Computed values

RhSi2 (Fm-3m), (110) surface / r2SCAN / vacuum work function: 4.94 eV